orthorhombic intermetallic Ag2InSn (No. 38) by r²SCAN => cell volume per atom 22 Å3/atom
hexagonal RaGeTeO6 (No. 188) by r²SCAN => cell volume per atom 15 Å3/atom